- MgZrSb in I4/mmm: HSE06 hybrid DFT D(E) averaged from about 0.2 eV below to about 0.2 eV above E_F 0.443 states/eV per atom
- triclinic In₄Ga₂As₃Sb₃ in No. 1, In_As⁰ (site 3 of 3), pure-element reservoirs, 36-atom supercell: HSE06 hybrid DFT (remark: doubtful: it includes the strain energy of another functional's geometry) defect formation enthalpy ΔH_f 2.45 eV
- WSi4C5 in R3m, P substituting for Si (site 4 of 4), 1 in 16: DFT (PBEsol) (remark: doubtful: the cells may differ in a second way, such as a distortion that only some of them made, so their differences needn't come from the stated change) substitution energy 0.44 eV
- orthorhombic CaAg₂SiSe₄ in No. 23, (100) surface plane, 14.1 Å thick: r2SCAN meta-GGA (remark: doubtful: the cells may differ in a second way, such as a distortion that only some of them made, so their differences needn't come from the stated change) calculated energy gap 0.74 eV
- orthorhombic Ba₃Au₃Ag₂ in No. 63, (010) surface plane, 11.6 Å thick: r2SCAN meta-GGA electron work function 2.12 eV
- monoclinic Cu₂CdGeS₂Te₂ in No. 5, Ag_Cd, 1-in-4 replacement: r2SCAN meta-GGA lattice parameter a 12.48 Å, b-axis lattice constant 5.809 Å, lattice parameter c 5.837 Å, average distance from the dopant site to its 4 nearest neighbors 2.651 Å, per-atom volume change ΔV/V_0 -0.689 %
- monoclinic Ca₃Sc₂HfAs₆ in No. 12, (010) surface plane, 17.7 Å thick: r2SCAN+SOC D(E) averaged from about 0.2 eV below to about 0.2 eV above E_F 0.219 states/eV per atom
- monoclinic Y₂Co₂In in No. 15: MACE-MPA-0 (machine-learned potential) cell volume per atom 20.2 Å3/atom
- LiSrBi in Pnma, (100) surface, 12.1 Å film: HSE06 hybrid DFT ionization potential 4.00 eV
- Nb2AlC MAX phase in P63/mmc: TM D(E) averaged from about 0.4 eV below to about 0.4 eV above E_F 0.358 states/eV per atom
- monoclinic Ag₂CoAlS₄ in No. 5: DFT (PBEsol) total magnetic moment per atom 0.35 μB/atom
- triclinic BaB₂SiSe₆ in No. 1, V_Se⁰ (site 4 of 6), pure-element reservoirs, 30-atom supercell: r2SCAN meta-GGA defect formation enthalpy ΔH_f 2.40 eV
- orthorhombic TiNb₃Mo₄ in No. 47: HSE06 hybrid DFT D(E) averaged from about 0.4 eV below to about 0.4 eV above E_F 0.800 states/eV per atom
- rhombohedral SrHfP₂ in No. 160, (11-20) surface plane, 5.7 Å thick: HISS ionization potential 3.97 eV
- cubic NaCaCrH₆ in No. 216, V_Ca⁰, supercell size: 36 atoms: rMS-RPBEl cell spin magnetic moment 10 μB, largest atomic spin magnetic moment 2.462 μB
- orthorhombic Ta₁₃W₃ in No. 38, Hᵢ⁰, supercell size: 32 atoms: HSE03 D(E) averaged from about 0.4 eV below to about 0.4 eV above E_F 0.934 states/eV per atom
- wurtzite InAs in No. 186, Ta_In, dopant: Ta, 4.17%: AM05 (remark: doubtful: the moment doesn't fit the electron count, so bands are partly filled on this k-mesh) cell spin magnetic moment 1.75 μB, largest atomic spin magnetic moment 1.096 μB
- monoclinic BeCdZn₂S₄ in No. 8, P_S (site 1 of 8), 1-in-16 replacement: DFT (PBEsol) (remark: doubtful) substitution energy 2.12 eV
- tetragonal Au₂CuIn in No. 139, (100) surface plane, 8.3 Å thick: DFT-LDA calculated energy gap 0.00 eV
- orthorhombic Ti₃PdAl₂ in No. 65, In_Pd, 1-in-6 replacement: MS0 D(E) averaged from about 0.4 eV below to about 0.4 eV above E_F 0.896 states/eV per atom
- monoclinic MgCd₄SeTe₄ in No. 8, Sb_Te (site 1 of 4), 1-in-12 replacement: SCAN+rVV10 calculated largest eigenvalue gap in the neighborhood of the Fermi level 0.927 eV, calculated E_gap (HOMO-LUMO) 0.000 eV
- tetragonal Au₂Zn₂In in No. 127: r2SCAN meta-GGA formation energy from the elements -0.16 eV/atom
- tetragonal Sr₂Cu₆As₅ in No. 139, (101) surface plane, 12.4 Å thick: r2SCAN+rVV10+SOC (remark: doubtful: the cells may differ in a second way, such as a distortion that only some of them made, so their differences needn't come from the stated change) D(E) averaged from about 0.2 eV below to about 0.2 eV above E_F 0.328 states/eV per atom
- monoclinic ordered Si₀.₅Ge₀.₄Sn₀.₁ in No. 8: RS-DDH calculated largest eigenvalue gap in the neighborhood of the Fermi level 0.613 eV, calculated E_gap (HOMO-LUMO) 0.613 eV
- ZnIn2Se3S in Cm: PET-OMat-S (machine-learned potential) isotropic shear modulus μ (Hill approximation) 19.37 GPa, VRH-averaged elastic modulus E 49.24 GPa, highest zone-center phonon frequency of the computed cell 283.2 cm-1, alloy formation enthalpy from the P-42m parent compounds ZnIn₂Se₄ and ZnIn₂S₄ 1.796 meV per atom, polycrystalline Poisson's ratio ν (Hill average) 0.271, polycrystalline longitudinal elastic wave velocity v_l 3.560 km/s
- tetragonal MgLaPd₂Ga in No. 119, Ga_La⁰, pure-element reservoirs, 25-atom supercell: r2SCAN+SOC defect formation enthalpy ΔH_f 2.13 eV
- orthorhombic Sc₅Co₂Ag in No. 69, Pd_Ag, 1-in-4 replacement: r2SCAN+SOC D(E) averaged from about 0.4 eV below to about 0.4 eV above E_F 0.936 states/eV per atom
- tetragonal PdAgSn₄ in No. 123, Pb_Sn, 1-in-16 replacement: r2SCAN+SOC (remark: doubtful) D(E) averaged from about 0.4 eV below to about 0.4 eV above E_F 0.451 states/eV per atom
- Hf2TaS3Te3 in Cm, sheet, 2 layers: rMS-RPBEl D(E) averaged from about 0.2 eV below to about 0.2 eV above E_F 0.412 states/eV per atom
- DyAg2In in Fm-3m: PBEsol+SOC total magnetic moment per atom 1.17 μB/atom
- monoclinic AgNCO in No. 11, Pd_Ag, 1-in-8 replacement: DFT (PBEsol) cell spin magnetic moment 1 μB, largest atomic spin magnetic moment 0.616 μB
- orthorhombic Sr₂GeN₂ in No. 64, (110) surface plane, 7.3 Å thick: HSE06 hybrid DFT E_vac − E_CBM 1.71 eV